Relaxed structures from a DFT study of these cases:
- a 2-atom Zn cluster on bare β-Mo2N(001)
- a single Zn adatom on bare β-Mo2N(001)
- a 3-atom Zn cluster on bare β-Mo2N(001)
- a 4-atom Zn cluster on bare β-Mo2N(001)
- a 5-atom Zn cluster on bare β-Mo2N(001)
- a 6-atom Zn cluster on bare β-Mo2N(001)

They can include metastable forms and reference structures, such as a clean host or a free molecule. Learned potentials proposed many of the starting structures, and made any amorphous part.

A slab (Mo64N32Zn), relaxed in PBEsol with the first 48 atoms held:
97
Lattice="12.0144 0 0 0 12.0144 0 0 0 24.9" pbc="T T F"
Mo 3.004 0 2
Mo 9.011 0 2
Mo 0 3.004 2
Mo 6.007 3.004 2
Mo 3.004 6.007 2
Mo 9.011 6.007 2
Mo 0 9.011 2
Mo 6.007 9.011 2
N 4.505 1.502 2.11
N 10.513 1.502 2.11
N 1.502 4.505 2.11
N 7.509 4.505 2.11
N 4.505 7.509 2.11
N 10.513 7.509 2.11
N 1.502 10.513 2.11
N 7.509 10.513 2.11
Mo 0 0 2.221
Mo 6.007 0 2.221
Mo 3.004 3.004 2.221
Mo 9.011 3.004 2.221
Mo 0 6.007 2.221
Mo 6.007 6.007 2.221
Mo 3.004 9.011 2.221
Mo 9.011 9.011 2.221
Mo 1.502 1.502 3.975
Mo 7.509 1.502 3.975
Mo 4.505 4.505 3.975
Mo 10.513 4.505 3.975
Mo 1.502 7.509 3.975
Mo 7.509 7.509 3.975
Mo 4.505 10.513 3.975
Mo 10.513 10.513 3.975
N 3.004 0 4.085
N 9.011 0 4.085
N 0 3.004 4.085
N 6.007 3.004 4.085
N 3.004 6.007 4.085
N 9.011 6.007 4.085
N 0 9.011 4.085
N 6.007 9.011 4.085
Mo 4.505 1.502 4.196
Mo 10.513 1.502 4.196
Mo 1.502 4.505 4.196
Mo 7.509 4.505 4.196
Mo 4.505 7.509 4.196
Mo 10.513 7.509 4.196
Mo 1.502 10.513 4.196
Mo 7.509 10.513 4.196
N 1.499 1.505 6.061
N 7.511 1.502 6.058
N 4.503 4.506 6.058
N 10.516 4.502 6.061
N 1.502 7.507 6.058
N 7.504 7.514 6.062
N 4.511 10.508 6.062
N 10.512 10.515 6.058
Mo 0.007 0.007 6.15
Mo 2.997 2.997 6.15
Mo 9.018 3.01 6.15
Mo 6.002 6.009 6.161
Mo 12.008 6 6.15
Mo 3.006 9.005 6.161
Mo 9.009 9.016 6.161
Mo 6.013 12.013 6.161
Mo 9.017 0.006 6.27
Mo 0 3.004 6.279
Mo 6.007 3.004 6.268
Mo 2.998 6.001 6.27
Mo 9.004 6.014 6.263
Mo 0 9.011 6.268
Mo 6.007 9.011 6.272
Mo 3.01 12.008 6.263
Mo 4.519 1.495 7.939
Mo 7.496 4.512 7.939
Mo 4.503 7.507 7.939
Mo 10.506 7.522 7.939
Mo 1.508 10.499 7.939
Mo 7.511 10.515 7.939
Mo 7.496 1.492 8.03
Mo 10.523 1.512 7.989
Mo 1.491 4.495 7.989
Mo 4.518 4.515 8.03
Mo 1.511 7.522 8.03
Mo 7.521 7.497 8.035
Mo 4.494 10.524 8.035
Mo 10.503 10.5 8.03
Mo 1.515 1.489 8.058
Mo 10.499 4.519 8.058
N 3.051 2.995 8.268
N 8.963 3.013 8.267
N 6.003 6.019 8.324
N 12.005 6.055 8.268
N 3.016 9.006 8.324
N 8.998 9.015 8.324
N 0.009 11.967 8.268
N 6.012 12.002 8.324
Zn 0 3.004 9.618

A slab (Mo64N32Zn, net moment 1.1 μB), relaxed in r2SCAN+rVV10 with the first 48 atoms held:
97
Lattice="12.0144 0 0 0 12.0144 0 0 0 24.9" pbc="T T F"
Mo 3.004 0 2
Mo 9.011 0 2
Mo 0 3.004 2
Mo 6.007 3.004 2
Mo 3.004 6.007 2
Mo 9.011 6.007 2
Mo 0 9.011 2
Mo 6.007 9.011 2
N 4.505 1.502 2.11
N 10.513 1.502 2.11
N 1.502 4.505 2.11
N 7.509 4.505 2.11
N 4.505 7.509 2.11
N 10.513 7.509 2.11
N 1.502 10.513 2.11
N 7.509 10.513 2.11
Mo 0 0 2.221
Mo 6.007 0 2.221
Mo 3.004 3.004 2.221
Mo 9.011 3.004 2.221
Mo 0 6.007 2.221
Mo 6.007 6.007 2.221
Mo 3.004 9.011 2.221
Mo 9.011 9.011 2.221
Mo 1.502 1.502 3.975
Mo 7.509 1.502 3.975
Mo 4.505 4.505 3.975
Mo 10.513 4.505 3.975
Mo 1.502 7.509 3.975
Mo 7.509 7.509 3.975
Mo 4.505 10.513 3.975
Mo 10.513 10.513 3.975
N 3.004 0 4.085
N 9.011 0 4.085
N 0 3.004 4.085
N 6.007 3.004 4.085
N 3.004 6.007 4.085
N 9.011 6.007 4.085
N 0 9.011 4.085
N 6.007 9.011 4.085
Mo 4.505 1.502 4.196
Mo 10.513 1.502 4.196
Mo 1.502 4.505 4.196
Mo 7.509 4.505 4.196
Mo 4.505 7.509 4.196
Mo 10.513 7.509 4.196
Mo 1.502 10.513 4.196
Mo 7.509 10.513 4.196
N 1.496 1.502 6.072
N 7.509 1.499 6.07
N 4.5 4.502 6.071
N 10.512 4.499 6.072
N 1.499 7.503 6.071
N 7.5 7.513 6.077
N 4.509 10.503 6.077
N 10.51 10.513 6.07
Mo 0.006 0.005 6.16
Mo 2.997 2.995 6.162
Mo 9.016 3.01 6.16
Mo 5.998 6.009 6.181
Mo 12.006 6.001 6.162
Mo 3.006 9.001 6.181
Mo 9.007 9.019 6.182
Mo 6.015 12.01 6.182
Mo 6.005 3.002 6.297
Mo 12.012 3.001 6.315
Mo 3 6.003 6.3
Mo 8.999 6.014 6.292
Mo 6.005 9.009 6.307
Mo 12.013 9.009 6.297
Mo 3.01 12.002 6.293
Mo 9.009 12.012 6.301
Mo 4.515 1.491 7.959
Mo 10.528 1.517 8.017
Mo 1.483 4.486 8.014
Mo 7.496 4.511 7.959
Mo 4.502 7.506 7.962
Mo 10.502 7.519 7.958
Mo 1.508 10.5 7.959
Mo 7.508 10.512 7.962
Mo 1.514 1.489 8.086
Mo 7.487 1.49 8.057
Mo 4.525 4.516 8.057
Mo 10.5 4.518 8.085
Mo 1.512 7.528 8.057
Mo 7.525 7.49 8.066
Mo 4.487 10.529 8.066
Mo 10.501 10.49 8.057
N 3.057 2.993 8.294
N 8.956 3.013 8.294
N 12.004 6.06 8.294
N 0.009 11.959 8.294
N 6.003 6.022 8.372
N 3.018 9.007 8.372
N 8.994 9.013 8.372
N 6.009 11.998 8.373
Zn 12.013 3.002 9.664

A slab (Mo64N32Zn), relaxed in RPBE with the first 48 atoms held:
97
Lattice="12.0144 0 0 0 12.0144 0 0 0 24.9" pbc="T T F"
Mo 3.004 0 2
Mo 9.011 0 2
Mo 0 3.004 2
Mo 6.007 3.004 2
Mo 3.004 6.007 2
Mo 9.011 6.007 2
Mo 0 9.011 2
Mo 6.007 9.011 2
N 4.505 1.502 2.11
N 10.513 1.502 2.11
N 1.502 4.505 2.11
N 7.509 4.505 2.11
N 4.505 7.509 2.11
N 10.513 7.509 2.11
N 1.502 10.513 2.11
N 7.509 10.513 2.11
Mo 0 0 2.221
Mo 6.007 0 2.221
Mo 3.004 3.004 2.221
Mo 9.011 3.004 2.221
Mo 0 6.007 2.221
Mo 6.007 6.007 2.221
Mo 3.004 9.011 2.221
Mo 9.011 9.011 2.221
Mo 1.502 1.502 3.975
Mo 7.509 1.502 3.975
Mo 4.505 4.505 3.975
Mo 10.513 4.505 3.975
Mo 1.502 7.509 3.975
Mo 7.509 7.509 3.975
Mo 4.505 10.513 3.975
Mo 10.513 10.513 3.975
N 3.004 0 4.085
N 9.011 0 4.085
N 0 3.004 4.085
N 6.007 3.004 4.085
N 3.004 6.007 4.085
N 9.011 6.007 4.085
N 0 9.011 4.085
N 6.007 9.011 4.085
Mo 4.505 1.502 4.196
Mo 10.513 1.502 4.196
Mo 1.502 4.505 4.196
Mo 7.509 4.505 4.196
Mo 4.505 7.509 4.196
Mo 10.513 7.509 4.196
Mo 1.502 10.513 4.196
Mo 7.509 10.513 4.196
N 1.497 1.506 6.13
N 7.512 1.503 6.126
N 4.502 4.504 6.127
N 10.517 4.501 6.129
N 1.501 7.506 6.126
N 7.505 7.513 6.131
N 4.509 10.509 6.131
N 10.514 10.516 6.126
Mo 0.007 0.009 6.247
Mo 2.995 2.996 6.247
Mo 9.02 3.011 6.246
Mo 12.007 5.998 6.247
Mo 6.013 -0.001 6.252
Mo 6.002 6.008 6.252
Mo 9.005 6.013 6.349
Mo 3.005 9.005 6.252
Mo 9.01 9.017 6.252
Mo 3.009 12.009 6.349
Mo 9.019 0.008 6.357
Mo 0 3.004 6.374
Mo 6.007 3.004 6.354
Mo 2.996 5.999 6.357
Mo 0 9.011 6.354
Mo 6.007 9.011 6.357
Mo 4.519 1.493 8.059
Mo 7.495 1.49 8.137
Mo 10.524 1.514 8.111
Mo 1.49 4.494 8.111
Mo 4.519 4.517 8.137
Mo 7.495 4.514 8.059
Mo 1.513 7.523 8.137
Mo 4.503 7.506 8.059
Mo 7.52 7.498 8.143
Mo 10.504 7.523 8.059
Mo 1.51 10.499 8.059
Mo 4.495 10.523 8.143
Mo 7.512 10.515 8.059
Mo 10.501 10.499 8.137
Mo 1.508 1.496 8.168
Mo 10.507 4.512 8.168
N 3.053 2.996 8.422
N 8.961 3.011 8.421
N 12.007 6.057 8.421
N 0.007 11.965 8.421
N 6.003 6.022 8.482
N 3.018 9.006 8.482
N 8.997 9.015 8.482
N 6.012 12 8.482
Zn 12.013 3.004 9.9

A slab (Mo64N32Zn2), relaxed in PBEsol with the first 48 atoms held:
98
Lattice="12.0144 0 0 0 12.0144 0 0 0 24.9" pbc="T T F"
Mo 3.004 0 2
Mo 9.011 0 2
Mo 0 3.004 2
Mo 6.007 3.004 2
Mo 3.004 6.007 2
Mo 9.011 6.007 2
Mo 0 9.011 2
Mo 6.007 9.011 2
N 4.505 1.502 2.11
N 10.513 1.502 2.11
N 1.502 4.505 2.11
N 7.509 4.505 2.11
N 4.505 7.509 2.11
N 10.513 7.509 2.11
N 1.502 10.513 2.11
N 7.509 10.513 2.11
Mo 0 0 2.221
Mo 6.007 0 2.221
Mo 3.004 3.004 2.221
Mo 9.011 3.004 2.221
Mo 0 6.007 2.221
Mo 6.007 6.007 2.221
Mo 3.004 9.011 2.221
Mo 9.011 9.011 2.221
Mo 1.502 1.502 3.975
Mo 7.509 1.502 3.975
Mo 4.505 4.505 3.975
Mo 10.513 4.505 3.975
Mo 1.502 7.509 3.975
Mo 7.509 7.509 3.975
Mo 4.505 10.513 3.975
Mo 10.513 10.513 3.975
N 3.004 0 4.085
N 9.011 0 4.085
N 0 3.004 4.085
N 6.007 3.004 4.085
N 3.004 6.007 4.085
N 9.011 6.007 4.085
N 0 9.011 4.085
N 6.007 9.011 4.085
Mo 4.505 1.502 4.196
Mo 10.513 1.502 4.196
Mo 1.502 4.505 4.196
Mo 7.509 4.505 4.196
Mo 4.505 7.509 4.196
Mo 10.513 7.509 4.196
Mo 1.502 10.513 4.196
Mo 7.509 10.513 4.196
Mo 9.013 3.004 5.984
N 10.511 4.509 6.05
N 1.505 1.496 6.062
N 7.506 1.497 6.062
N 4.508 4.503 6.057
N 1.498 7.507 6.066
N 7.512 7.508 6.07
N 4.502 10.519 6.066
N 10.512 10.511 6.057
Mo 6.018 0.017 6.187
Mo 12.011 -0.001 6.163
Mo 3.007 3.001 6.163
Mo 6.008 6.026 6.155
Mo 12 6.002 6.17
Mo 2.997 9.016 6.157
Mo 9.003 9.004 6.153
Mo 3.002 0 6.276
Mo 0.016 3.006 6.258
Mo 6 2.991 6.261
Mo 3.01 6.006 6.269
Mo 9.045 6.027 6.272
Mo 0.007 9.022 6.271
Mo 6.006 9.02 6.266
Mo 9.004 12.009 6.273
Mo 4.497 1.505 7.941
Mo 1.527 4.496 7.937
Mo 4.492 7.517 7.939
Mo 1.501 10.506 7.944
Mo 7.503 10.51 7.947
Mo 1.486 1.508 8.032
Mo 10.496 1.504 7.964
N 9.022 2.99 7.982
Mo 4.512 4.497 8.026
Mo 7.497 4.489 7.954
Mo 1.524 7.52 8.034
Mo 10.477 7.483 8.008
Mo 4.519 10.501 8.038
Mo 10.528 10.539 8.029
Mo 7.469 1.464 8.06
Mo 10.616 4.539 8.06
Mo 7.525 7.483 8.07
N 3.01 2.995 8.324
N 0.077 6.025 8.313
N 5.952 6.025 8.283
N 3.005 9.027 8.331
N 9.005 9.054 8.266
N 0.017 12.009 8.323
N 5.984 12.008 8.358
Zn 9.006 5.897 9.644
Zn 9.038 3.213 10.057

A slab (Mo64N32Zn2), relaxed in PBEsol with the first 48 atoms held:
98
Lattice="12.0144 0 0 0 12.0144 0 0 0 24.9" pbc="T T F"
Mo 3.004 0 2
Mo 9.011 0 2
Mo 0 3.004 2
Mo 6.007 3.004 2
Mo 3.004 6.007 2
Mo 9.011 6.007 2
Mo 0 9.011 2
Mo 6.007 9.011 2
N 4.505 1.502 2.11
N 10.513 1.502 2.11
N 1.502 4.505 2.11
N 7.509 4.505 2.11
N 4.505 7.509 2.11
N 10.513 7.509 2.11
N 1.502 10.513 2.11
N 7.509 10.513 2.11
Mo 0 0 2.221
Mo 6.007 0 2.221
Mo 3.004 3.004 2.221
Mo 9.011 3.004 2.221
Mo 0 6.007 2.221
Mo 6.007 6.007 2.221
Mo 3.004 9.011 2.221
Mo 9.011 9.011 2.221
Mo 1.502 1.502 3.975
Mo 7.509 1.502 3.975
Mo 4.505 4.505 3.975
Mo 10.513 4.505 3.975
Mo 1.502 7.509 3.975
Mo 7.509 7.509 3.975
Mo 4.505 10.513 3.975
Mo 10.513 10.513 3.975
N 3.004 0 4.085
N 9.011 0 4.085
N 0 3.004 4.085
N 6.007 3.004 4.085
N 3.004 6.007 4.085
N 9.011 6.007 4.085
N 0 9.011 4.085
N 6.007 9.011 4.085
Mo 4.505 1.502 4.196
Mo 10.513 1.502 4.196
Mo 1.502 4.505 4.196
Mo 7.509 4.505 4.196
Mo 4.505 7.509 4.196
Mo 10.513 7.509 4.196
Mo 1.502 10.513 4.196
Mo 7.509 10.513 4.196
Mo 6.012 0.008 6.148
N 1.5 1.501 6.057
N 7.511 1.5 6.062
N 4.501 4.511 6.059
N 10.512 4.504 6.057
N 1.507 7.504 6.059
N 7.509 7.511 6.056
Mo 9.018 9.016 6.148
N 4.507 10.513 6.056
N 10.511 10.515 6.062
Mo 2.998 3.006 6.16
Mo 9.002 2.999 6.151
Mo 0.002 6.001 6.16
Mo 6.005 6.013 6.16
Mo 3.01 9.009 6.16
Mo 12.01 12.005 6.151
Mo 3.003 0 6.268
Mo 0.003 3.006 6.266
Mo 6 3.01 6.261
Mo 3.004 6.007 6.271
Mo 9.011 6.007 6.268
Mo 0.007 9.004 6.261
Mo 6.003 9.007 6.265
Mo 9.009 12.013 6.274
Mo 4.497 1.51 7.94
Mo 1.498 4.502 7.941
Mo 7.503 4.515 7.939
Mo 4.509 7.513 7.941
Mo 10.52 7.5 7.939
Mo 1.512 10.506 7.94
Mo 1.509 1.512 8.029
Mo 10.499 1.488 7.986
Mo 4.515 4.496 8.033
Mo 10.523 4.513 8.029
Mo 1.492 7.518 8.033
Mo 7.499 7.498 8.028
Mo 4.496 10.503 8.028
Mo 7.53 10.533 7.991
Mo 7.506 1.505 8.058
Mo 10.515 10.51 8.058
N 5.961 0.009 8.267
N 2.998 3.015 8.321
N 9.002 3.048 8.273
N 0.011 6.002 8.321
N 5.996 6.012 8.322
N 3.008 9 8.321
N 9.02 8.965 8.266
N 0.044 12.006 8.273
Zn 9.007 12.01 9.659
Zn 9.246 0.277 12.149

A slab (Mo64N32Zn2), relaxed in r2SCAN+rVV10 with the first 48 atoms held:
98
Lattice="12.0144 0 0 0 12.0144 0 0 0 24.9" pbc="T T F"
Mo 3.004 0 2
Mo 9.011 0 2
Mo 0 3.004 2
Mo 6.007 3.004 2
Mo 3.004 6.007 2
Mo 9.011 6.007 2
Mo 0 9.011 2
Mo 6.007 9.011 2
N 4.505 1.502 2.11
N 10.513 1.502 2.11
N 1.502 4.505 2.11
N 7.509 4.505 2.11
N 4.505 7.509 2.11
N 10.513 7.509 2.11
N 1.502 10.513 2.11
N 7.509 10.513 2.11
Mo 0 0 2.221
Mo 6.007 0 2.221
Mo 3.004 3.004 2.221
Mo 9.011 3.004 2.221
Mo 0 6.007 2.221
Mo 6.007 6.007 2.221
Mo 3.004 9.011 2.221
Mo 9.011 9.011 2.221
Mo 1.502 1.502 3.975
Mo 7.509 1.502 3.975
Mo 4.505 4.505 3.975
Mo 10.513 4.505 3.975
Mo 1.502 7.509 3.975
Mo 7.509 7.509 3.975
Mo 4.505 10.513 3.975
Mo 10.513 10.513 3.975
N 3.004 0 4.085
N 9.011 0 4.085
N 0 3.004 4.085
N 6.007 3.004 4.085
N 3.004 6.007 4.085
N 9.011 6.007 4.085
N 0 9.011 4.085
N 6.007 9.011 4.085
Mo 4.505 1.502 4.196
Mo 10.513 1.502 4.196
Mo 1.502 4.505 4.196
Mo 7.509 4.505 4.196
Mo 4.505 7.509 4.196
Mo 10.513 7.509 4.196
Mo 1.502 10.513 4.196
Mo 7.509 10.513 4.196
Mo 9.011 3.005 5.964
N 1.503 1.492 6.076
N 7.507 1.499 6.079
N 4.505 4.502 6.068
N 10.505 4.502 6.068
N 1.492 7.501 6.082
N 7.509 7.506 6.084
N 4.502 10.52 6.083
N 10.509 10.507 6.069
Mo 6.021 0.021 6.212
Mo 3.008 3.001 6.183
Mo 6.008 6.028 6.166
Mo 11.996 5.998 6.193
Mo 2.994 9.017 6.178
Mo 9 9.002 6.164
Mo 12.007 12.012 6.182
Mo 0.015 3.002 6.288
Mo 5.994 2.986 6.289
Mo 3.009 6.004 6.299
Mo 9.049 6.03 6.307
Mo 0.006 9.021 6.304
Mo 6.004 9.024 6.297
Mo 2.998 12.011 6.31
Mo 9.001 12.006 6.305
Mo 4.494 1.502 7.965
Mo 10.489 1.503 7.982
N 9.023 2.994 7.968
Mo 1.528 4.496 7.962
Mo 7.492 4.485 7.97
Mo 4.492 7.517 7.96
Mo 10.473 7.478 8.044
Mo 1.501 10.504 7.968
Mo 7.502 10.508 7.972
Mo 1.483 1.512 8.061
Mo 7.46 1.457 8.096
Mo 4.512 4.494 8.053
Mo 10.634 4.549 8.093
Mo 1.534 7.524 8.066
Mo 7.533 7.48 8.101
Mo 4.524 10.496 8.07
Mo 10.534 10.547 8.058
N 5.945 6.028 8.31
N 9.009 9.059 8.292
N 0.022 0 8.366
N 3.01 2.994 8.368
N 0.095 6.037 8.359
N 3.009 9.034 8.38
N 5.978 12.003 8.411
Zn 9.003 5.882 9.681
Zn 9.012 3.216 10.053

A slab (Mo64N32Zn2), relaxed in RPBE with the first 48 atoms held:
98
Lattice="12.0144 0 0 0 12.0144 0 0 0 24.9" pbc="T T F"
Mo 3.004 0 2
Mo 9.011 0 2
Mo 0 3.004 2
Mo 6.007 3.004 2
Mo 3.004 6.007 2
Mo 9.011 6.007 2
Mo 0 9.011 2
Mo 6.007 9.011 2
N 4.505 1.502 2.11
N 10.513 1.502 2.11
N 1.502 4.505 2.11
N 7.509 4.505 2.11
N 4.505 7.509 2.11
N 10.513 7.509 2.11
N 1.502 10.513 2.11
N 7.509 10.513 2.11
Mo 0 0 2.221
Mo 6.007 0 2.221
Mo 3.004 3.004 2.221
Mo 9.011 3.004 2.221
Mo 0 6.007 2.221
Mo 6.007 6.007 2.221
Mo 3.004 9.011 2.221
Mo 9.011 9.011 2.221
Mo 1.502 1.502 3.975
Mo 7.509 1.502 3.975
Mo 4.505 4.505 3.975
Mo 10.513 4.505 3.975
Mo 1.502 7.509 3.975
Mo 7.509 7.509 3.975
Mo 4.505 10.513 3.975
Mo 10.513 10.513 3.975
N 3.004 0 4.085
N 9.011 0 4.085
N 0 3.004 4.085
N 6.007 3.004 4.085
N 3.004 6.007 4.085
N 9.011 6.007 4.085
N 0 9.011 4.085
N 6.007 9.011 4.085
Mo 4.505 1.502 4.196
Mo 10.513 1.502 4.196
Mo 1.502 4.505 4.196
Mo 7.509 4.505 4.196
Mo 4.505 7.509 4.196
Mo 10.513 7.509 4.196
Mo 1.502 10.513 4.196
Mo 7.509 10.513 4.196
N 1.505 1.496 6.13
N 7.507 1.498 6.124
Mo 9.013 3.008 6.088
N 4.508 4.506 6.124
N 10.513 4.511 6.109
N 1.498 7.506 6.136
N 7.513 7.507 6.139
N 4.506 10.52 6.137
N 10.512 10.51 6.123
Mo 9 9.003 6.249
Mo 6.019 0.018 6.275
Mo 12.009 0 6.253
Mo 0.012 3.003 6.343
Mo 3.007 3.003 6.253
Mo 6.007 3.001 6.346
Mo 6.015 6.024 6.252
Mo 11.999 6.001 6.262
Mo 2.997 9.016 6.251
Mo 3.003 -0.001 6.362
Mo 3.009 6.007 6.355
Mo 9.039 6.025 6.36
Mo 0.008 9.021 6.357
Mo 6.006 9.021 6.355
Mo 9.009 12.011 6.36
Mo 1.489 1.509 8.138
Mo 4.498 1.505 8.06
Mo 10.501 1.495 8.086
N 9.024 2.99 8.127
Mo 1.525 4.496 8.058
Mo 4.509 4.495 8.132
Mo 7.5 4.495 8.084
Mo 1.525 7.523 8.143
Mo 4.493 7.518 8.063
Mo 10.478 7.479 8.132
Mo 1.501 10.505 8.066
Mo 4.517 10.499 8.148
Mo 7.501 10.512 8.068
Mo 10.531 10.536 8.134
Mo 7.465 1.462 8.162
Mo 10.6 4.541 8.164
Mo 7.53 7.485 8.183
N 5.952 6.024 8.435
N 9.008 9.06 8.414
N 3.01 2.995 8.479
N 0.077 6.025 8.458
N 3.005 9.028 8.492
N 0.021 12.009 8.479
N 5.98 12.007 8.508
Zn 9.012 5.91 9.908
Zn 9.031 3.162 10.319

A slab (Mo64N32Zn2, net moment 1.1 μB), relaxed in r2SCAN+rVV10 with the first 48 atoms held:
98
Lattice="12.0144 0 0 0 12.0144 0 0 0 24.9" pbc="T T F"
Mo 3.004 0 2
Mo 9.011 0 2
Mo 0 3.004 2
Mo 6.007 3.004 2
Mo 3.004 6.007 2
Mo 9.011 6.007 2
Mo 0 9.011 2
Mo 6.007 9.011 2
N 4.505 1.502 2.11
N 10.513 1.502 2.11
N 1.502 4.505 2.11
N 7.509 4.505 2.11
N 4.505 7.509 2.11
N 10.513 7.509 2.11
N 1.502 10.513 2.11
N 7.509 10.513 2.11
Mo 0 0 2.221
Mo 6.007 0 2.221
Mo 3.004 3.004 2.221
Mo 9.011 3.004 2.221
Mo 0 6.007 2.221
Mo 6.007 6.007 2.221
Mo 3.004 9.011 2.221
Mo 9.011 9.011 2.221
Mo 1.502 1.502 3.975
Mo 7.509 1.502 3.975
Mo 4.505 4.505 3.975
Mo 10.513 4.505 3.975
Mo 1.502 7.509 3.975
Mo 7.509 7.509 3.975
Mo 4.505 10.513 3.975
Mo 10.513 10.513 3.975
N 3.004 0 4.085
N 9.011 0 4.085
N 0 3.004 4.085
N 6.007 3.004 4.085
N 3.004 6.007 4.085
N 9.011 6.007 4.085
N 0 9.011 4.085
N 6.007 9.011 4.085
Mo 4.505 1.502 4.196
Mo 10.513 1.502 4.196
Mo 1.502 4.505 4.196
Mo 7.509 4.505 4.196
Mo 4.505 7.509 4.196
Mo 10.513 7.509 4.196
Mo 1.502 10.513 4.196
Mo 7.509 10.513 4.196
N 1.498 1.5 6.072
N 7.51 1.499 6.078
N 4.499 4.511 6.075
N 10.511 4.502 6.072
N 1.507 7.502 6.075
N 7.509 7.511 6.071
N 4.507 10.513 6.071
N 10.51 10.513 6.078
Mo 6.011 0.008 6.164
Mo 2.997 3.005 6.179
Mo 9 2.999 6.167
Mo 0.002 6 6.179
Mo 6.005 6.014 6.18
Mo 3.01 9.008 6.179
Mo 9.019 9.015 6.164
Mo 12.01 12.003 6.167
Mo 3.003 0 6.3
Mo 0.002 3.005 6.298
Mo 5.997 3.011 6.292
Mo 3.003 6.007 6.304
Mo 9.011 6.006 6.299
Mo 0.008 9.002 6.292
Mo 6.003 9.007 6.298
Mo 9.008 12.012 6.308
Mo 4.495 1.509 7.961
Mo 10.498 1.487 8.011
Mo 1.498 4.502 7.962
Mo 7.502 4.515 7.961
Mo 4.508 7.512 7.962
Mo 10.52 7.499 7.961
Mo 1.511 10.505 7.961
Mo 7.53 10.534 8.018
Mo 1.51 1.512 8.059
Mo 7.504 1.505 8.09
Mo 4.516 4.494 8.064
Mo 10.522 4.514 8.059
Mo 1.49 7.519 8.063
Mo 7.498 7.496 8.058
Mo 4.494 10.502 8.059
Mo 10.516 10.508 8.09
N 5.957 0.009 8.301
N 9.001 3.051 8.308
N 9.02 8.961 8.3
N 0.048 12.004 8.308
N 2.998 3.015 8.367
N 0.012 6.002 8.367
N 5.994 6.011 8.368
N 3.007 8.998 8.368
Zn 9.008 12.011 9.693
Zn 9.25 0.287 12.176

A slab (Mo64N32Zn2), relaxed in RPBE with the first 48 atoms held:
98
Lattice="12.0144 0 0 0 12.0144 0 0 0 24.9" pbc="T T F"
Mo 3.004 0 2
Mo 9.011 0 2
Mo 0 3.004 2
Mo 6.007 3.004 2
Mo 3.004 6.007 2
Mo 9.011 6.007 2
Mo 0 9.011 2
Mo 6.007 9.011 2
N 4.505 1.502 2.11
N 10.513 1.502 2.11
N 1.502 4.505 2.11
N 7.509 4.505 2.11
N 4.505 7.509 2.11
N 10.513 7.509 2.11
N 1.502 10.513 2.11
N 7.509 10.513 2.11
Mo 0 0 2.221
Mo 6.007 0 2.221
Mo 3.004 3.004 2.221
Mo 9.011 3.004 2.221
Mo 0 6.007 2.221
Mo 6.007 6.007 2.221
Mo 3.004 9.011 2.221
Mo 9.011 9.011 2.221
Mo 1.502 1.502 3.975
Mo 7.509 1.502 3.975
Mo 4.505 4.505 3.975
Mo 10.513 4.505 3.975
Mo 1.502 7.509 3.975
Mo 7.509 7.509 3.975
Mo 4.505 10.513 3.975
Mo 10.513 10.513 3.975
N 3.004 0 4.085
N 9.011 0 4.085
N 0 3.004 4.085
N 6.007 3.004 4.085
N 3.004 6.007 4.085
N 9.011 6.007 4.085
N 0 9.011 4.085
N 6.007 9.011 4.085
Mo 4.505 1.502 4.196
Mo 10.513 1.502 4.196
Mo 1.502 4.505 4.196
Mo 7.509 4.505 4.196
Mo 4.505 7.509 4.196
Mo 10.513 7.509 4.196
Mo 1.502 10.513 4.196
Mo 7.509 10.513 4.196
N 1.499 1.5 6.128
N 7.512 1.498 6.132
N 4.502 4.51 6.13
N 10.511 4.502 6.128
N 1.506 7.505 6.13
N 7.511 7.512 6.126
N 4.508 10.514 6.127
N 10.509 10.516 6.132
Mo 6.015 0.009 6.245
Mo 9.001 2.996 6.248
Mo 9.02 9.019 6.245
Mo 12.006 12.004 6.248
Mo 2.998 3.004 6.252
Mo 6 3.01 6.349
Mo 0.001 6.002 6.252
Mo 6.007 6.013 6.252
Mo 0.006 9.004 6.349
Mo 3.009 9.01 6.252
Mo 3.004 0.001 6.355
Mo 12.012 3.001 6.355
Mo 3.004 6.007 6.357
Mo 9.012 6.008 6.355
Mo 6.009 9.013 6.355
Mo 9.009 12.012 6.368
Mo 1.51 1.514 8.138
Mo 4.494 1.51 8.061
Mo 10.496 1.485 8.11
Mo 1.499 4.502 8.059
Mo 4.516 4.495 8.142
Mo 7.502 4.517 8.06
Mo 10.525 4.513 8.138
Mo 1.491 7.519 8.142
Mo 4.509 7.513 8.059
Mo 7.497 7.498 8.137
Mo 10.521 7.498 8.061
Mo 1.514 10.506 8.06
Mo 4.495 10.5 8.137
Mo 7.533 10.536 8.118
Mo 7.509 1.502 8.171
Mo 10.512 10.513 8.171
N 5.958 0.008 8.421
N 9.003 3.05 8.429
N 9.019 8.962 8.42
N 0.047 12.007 8.429
N 2.998 3.017 8.481
N 0.013 6.002 8.481
N 5.994 6.012 8.482
N 3.008 8.998 8.482
Zn 9.005 12.009 9.94
Zn 9.307 0.305 12.58
